Simulation summary

* hexagonal Cd3S2Se (space group P63mc), (10-10)-oriented surface, thickness t = 10.9 Å: r²SCAN calculated energy band gap 1.64 eV
* tetragonal Nb4O5 (space group P42/nmc), copper replacing niobium, substituted fraction x = 1/16: GGA-PBEsol substitution energy 3.42 eV
* rhombohedral SrTiO3 (space group R-3), (10-11)-oriented surface, thickness t = 8.9 Å: HSE nearest-neighbor distance averaged over all atoms 1.953 Å, z_max − z_min of the slab's atomic positions 8.529 Å, minimum nearest-neighbour distance 1.743 Å
* rhombohedral Sc4Rh2PdZn (space group R-3m), neutral rhodium-on-palladium antisite defect, 32 atoms/cell: rev-vdW-DF2 DOS within ~0.4 eV of E_F 0.597 states/eV per atom
* hexagonal Ti4SnSiN2 (space group P-6m2), oxygen replacing nitrogen, substituted fraction x = 1/8: GGA-PBEsol (remark: doubtful) substitution energy -0.94 eV
* orthorhombic IrCuZn6 (space group Pmm2), neutral iridium-on-zinc antisite defect (site 3 of 4), 32-atom cell, μ_i = μ_i(pure element): PET-OMat-S (machine-learned potential) E_form 0.14 eV
* beta-CaB2H8 (space group P42/m), neutral interstitial lithium atom, 44-atom cell, μ_i = μ_i(pure element): vdW-DF3-opt2 E_form 0.85 eV
* tetragonal YRhBC (space group P4/nmm), silicon replacing carbon, substituted fraction x = 1/8: GGA-PBEsol DOS within ~0.4 eV of E_F 0.338 states/eV per atom
* cubic MgLaAgIn (space group F-43m), (110)-oriented surface, thickness t = 10.3 Å: HSE03+SOC (remark: doubtful: it includes the strain energy of another functional's geometry) γ_surf 0.84 J/m²
* tetragonal Mn2CoAl (space group P4mm), nickel replacing cobalt, substituted fraction x = 1/8: r²SCAN DOS within ~0.4 eV of E_F 0.623 states/eV per atom, spin polarisation near the Fermi level -23.02 %, total spin moment m_s of the cell 61.8 Bohr magnetons, largest local magnetic moment (spin contribution) 3.446 Bohr magnetons
* tetragonal Ti3Ru4Al (space group I4/mmm): r²SCAN average volume per atom 14.1 Å3/atom
* ScTl5S4 (space group C2/m): HSE calculated energy band gap 0.78 eV
* orthorhombic Cu2MnSiS4 (space group Pmn21), tellurium replacing sulfur (site 2 of 3), substituted fraction x = 1/16: GGA-PBEsol calculated maximum bandgap in the neighbourhood of the Fermi energy 0.437 eV, calculated energy gap between occupied and unoccupied states 0.437 eV
* cubic Y6Al2O (space group Fm-3m): GGA-PBEsol incompressibility 68 GPa
* triclinic Mg2CuAs2O8 (space group P-1), neutral copper-on-arsenic antisite defect, 26 atoms/cell: PBEsol+U+D3(BJ) (remark: doubtful) total spin moment m_s of the cell 2 Bohr magnetons, largest local magnetic moment (spin contribution) 0.890 Bohr magnetons
* cubic YPdAuIn (space group F-43m), (110)-oriented surface, thickness t = 4.8 Å: HSE (remark: doubtful: it includes the strain energy of another functional's geometry) γ_surf 0.97 J/m²
* hexagonal TaW2MoN4 (space group P-6m2), (11-20)-oriented surface, thickness t = 4.3 Å: HSEsol+SOC (remark: doubtful: it includes the strain energy of another functional's geometry) γ_surf 3.01 J/m²
* Y3IrPdAgIn3 (space group P3): HISS DOS within ~0.4 eV of E_F 0.399 states/eV per atom
* tetragonal Co5Si (space group P4/mmm): GGA-PBEsol formation enthalpy -0.17 eV atom⁻¹
* orthorhombic GaSF (space group Pnnm), free-standing 2D crystal, 4-layer slab: r²SCAN conduction band minimum below the vacuum level 4.86 eV
* trigonal KFeMo2O8 (space group P-3m1): PET-OMat-S (machine-learned potential) average volume per atom 16.9 Å3/atom
* BaNiO3 (space group P63mc), P substituting for Ni, 16.7% P: GGA-PBEsol (remark: doubtful: the cell may not be fully relaxed) largest local magnetic moment (spin contribution) 0.280 Bohr magnetons
* tetragonal MgC2 (space group P42/mnm): HSE calculated direct band gap 4.012 eV
* orthorhombic VSe (space group Cmcm), copper replacing vanadium, substituted fraction x = 1/16: r²SCAN (remark: doubtful: the moment doesn't fit the electron count, so bands are partly filled on this k-mesh) calculated maximum bandgap in the neighbourhood of the Fermi energy 1.050 eV, calculated energy gap between occupied and unoccupied states 0.000 eV